First-principles data

With DFT (PBEsol), we obtain for hexagonal YPdAl (space group P-62m) (r2SCAN structure) a mean Fermi velocity v_F of 4.38 ×10⁵ m/s. With HSE06-D3//r2SCAN+rVV10, we obtain for HNEtMe adsorbed on α-cristobalite SiO2(101) with 2.4 OSiMe3 and 2.4 OH per nm² (coverage 0.61 per nm², intact) (remark: not checked against measurements; distant slab atoms move, so it may depend on the cell's size; one of several forms of this termination) an adsorption energy, negative when adsorption is favourable of -0.71 eV. With ωB97M-V//ωB97X-D3(BJ), we obtain for ion-pair production in the gas phase (e + CHBrI2 → CHBrI⁺ + I⁻ + e) (remark: not checked against measurements) a 0 K thermochemical limit for the reaction of 6.86 eV. Calculations on heavily doped β-Ga2O3 (C2/m) in which Ta occupies 1.67% of the Ga positions (N_Ta = 6.3×10²⁰ cm⁻³) (charge-neutral periodic doping, site bonded to 6 oxygen atoms, cell fixed to the undoped r2SCAN lattice, no spin-orbit interaction) with DFT (r2SCAN) (remark: not checked against measurements) yield a Ta contribution to the conduction band minimum of 2.9 % and an exchange splitting of the conduction band minimum (minority minus majority spin) of 0.027 eV. With scalar-relativistic r2SCAN, we obtain for a pair of neutral Sc and Ir atoms in vacuum (lowest electronic state found, interaction energy divided by the bare nuclear Coulomb repulsion) (remark: not checked against measurements; lacks spin-orbit coupling, which matters here) a ratio of the interatomic potential to the unscreened nuclear Coulomb repulsion at 1.6 Å of -4.98e-05 and a ratio of the interatomic potential to the unscreened nuclear Coulomb repulsion at 1.8 Å of -0.000376. With r2SCAN ΔSCF on r2SCAN+rVV10 geometries, we obtain for a C atom (in C8H22MoN4; bonded to 2 H and N, and to 3 W of the surface; one of 2 alike) of reacted Mo(NMe2)4 (split into C8H22MoN4 (on W) and 2 × H (on W)) on bare W(110) (coverage 0.88 per nm²) (remark: not checked against measurements; other products may be lower) a core-level C 1s binding-energy shift (relative to C bonded to 3 H and N in gaseous Mo(NMe2)4, after adding the adsorbate-free surface's work function) of -0.58 eV, an initial-state part of the C 1s shift (relative to C bonded to 3 H and N in gaseous Mo(NMe2)4, after adding the adsorbate-free surface's work function) of 2.59 eV and a final-state (screening) part of the C 1s shift (relative to C bonded to 3 H and N in gaseous Mo(NMe2)4, after adding the adsorbate-free surface's work function) of -3.17 eV. Calculations on ion-pair production in the gas phase (e + C2F5Br → C2F5⁺ + Br⁻ + e) (parent molecule: bromopentafluoroethane) with CCSD(T)//ωB97X-D3(BJ) (remark: not checked against measurements) yield a 0 K thermochemical limit for the reaction of 8.91 eV. Calculations on the gas-phase reaction Si(CH3)3(OCH3) + SiH(OSiH3)3 → Si(CH3)3(Si(OSiH3)3) + CH3OH (second reactant: a molecular model of a hydride; surface modeled: silica) with ωB97X-D3(BJ) yield an internuclear separation of the reacting Si–O bond in the first reactant of 1.66 Å, a Mayer bond index for the Si-O bond that reacts in the first reactant of 1.12, an atomic charge of Si in the first reactant from Hirshfeld population analysis of 0.43 e, a second reactant's reacting H–Si bond length of 1.47 Å and a MBO of the reacting H–Si bond in reactant 2 of 0.97. Calculations on the gas-phase dissociation MoO(NH2)2⁺ → Mo(NH2)2 + O⁺ with ωB97M-V//ωB97X-D3(BJ) (remark: not checked against measurements) yield an energy change on dissociation at 0 K of 13.18 eV. Calculations on a gain peak (mostly the O-H stretch of OH bonded to two Al) in the infrared difference spectrum (after less before, reacting groups only, field normal to the surface, 20 cm-1 line width) of the step O-H* + Hf(MeCp)2Me(OMe) → O-Hf(MeCp)2(OMe)* + CH4 on OH-terminated α-Al2O3(0001) with 15.3 bridging OH nm⁻² (lateral cell size 1.4 nm²) with r2SCAN+rVV10 (remark: such values missed their lab check in r2SCAN+rVV10; the product may have lower forms) yield a ν̃_harm of 3795 1/cm. With DFT (r2SCAN), we obtain for an O atom (bonded to 4 In; 3.49 Å from the defect) at interstitial H (charge -1; as a hydroxyl; nearest metals In at 2.4 Å, In at 2.5 Å, In at 2.6 Å, In at 2.7 Å and In at 2.9 Å) in non-crystalline In–Ga–Zn oxide with [In]:[Ga]:[Zn] = 10:1:1 (remark: not checked against measurements; a learned potential made the glass; the structure isn't a minimum in HSE06; it may ionize in a larger cell; metals trap two of the electrons, and in HSE06 such forms are almost never as stable as charge +1; includes a lasting rearrangement of the glass; without the cell's charged background, about 0.2 eV higher per unit of positive charge; with the core hole its sign may differ) an initial-state oxygen 1s core-electron binding energy minus its mean value in the film without defects of 0.07 eV and an initial-state O 1s core-level binding energy shift relative to the same atom in the defect-free structure of -0.05 eV. Calculations on scission of surface-bound Mo(CO)₂(NO) into surface-bound Mo(CO)(NO) and CO on Mo(110) with harmonic transition-state theory on RPBE//rev-vdW-DF2 (remark: the barrier may be far too high, as the path may not begin at the reactant's lowest pose) yield a 200 °C forward rate constant, log10(k/s⁻¹) of 8.7, a 300 °C forward rate constant, log10(k/s⁻¹) of 9.5, a 400 °C forward rate constant, log10(k/s⁻¹) of 10.0 and a log10 of the backward rate constant in site⁻¹ s⁻¹ at 300 °C and unit coverages of 8.6. Calculations on the [1-10] symmetric tilt grain boundary Σ11(332) in fcc-Ir with RPBE (remark: not checked against measurements) yield a work of separation of the interface of 3.28 J/m2. With rev-vdW-DF2, we obtain for the band of the O-H stretch of OH bonded to two Hf (the higher in wavenumber of 2 such; one mode per cell) at the reacting site after the step O-HfCl3* + H2O → O-HfCl2(OH)* + HCl (earlier: HfCl4 binds at O-H and loses Cl as HCl) on hydroxylated m-HfO2(-111) (2.3 terminal OH and 2.3 μ-OH per nm²) (lateral cell size 1.3 nm²) (remark: such values missed their lab check in r2SCAN+rVV10; the product may have lower forms) a ν̃_harm of 3647 1/cm. With one-shot HSE06 on r2SCAN+rVV10 orbitals and geometries, we obtain for an m-Hf0.5Zr0.5O2 (-111) slab in vacuum (P21/c, 6 cation layers) (Hf and Zr in alternate planes, bare, doped with 2 N for O and 1 O vacancy per 44 Å² cell, dopants in the outermost cation layer) (remark: not checked against measurements; the k-mesh can miss a band edge) an ionization energy (IE) on the side nearer the dopant atoms of 6.48 eV, a far-side ionization potential (IP) of 7.41 eV, an electron affinity χ on the dopant side of 1.68 eV, a depth of the conduction band minimum below the vacuum level of the far face of 2.61 eV and a theoretical VBM–CBM gap (counting any surface states) of 4.8 eV. Calculations on gaseous TaCl4 (name: tantalum tetrachloride) with CCSD(T)//ωB97X-D3(BJ) (remark: not checked against measurements) yield an ionisation energy (vertical) of 7.55 eV, an adiabatic IE of 7.13 eV and an electron affinity at the fixed neutral geometry of 1.50 eV.